Computed values

Formula  Symmetry  Case  Method  Result
LaScBiAlO6  R3  -  GGA-PBE  density 6.397 g/cm^3; average nearest-neighbor distance 2.051 Å; a-axis length 5.773 Å; cell length c 13.92 Å; average bond length from La to its 6 closest atoms 2.490 Å; average bond length from Sc to its 6 closest atoms 2.173 Å
trigonal magnesium zinc oxide (Mg<sub>2</sub>ZnO<sub>3</sub>)  P-3m1  -  r²SCAN  V/N 9.4 Å³ per atom
rhombohedral magnesium zinc oxide (Mg<sub>2</sub>Zn<sub>5</sub>O<sub>7</sub>)  R3m  neutral Zn vacancy defect (site 3 of 5), vs. pure elements, 42 atoms/cell  PET-OMat-S (machine-learned potential)  E<sub>form</sub> 5.25 eV
cubic cesium potassium gallium chloride (Cs<sub>2</sub>KGaCl<sub>6</sub>)  F-43m  -  PET-OMat-S (machine-learned potential)  V/N 35.8 Å³ per atom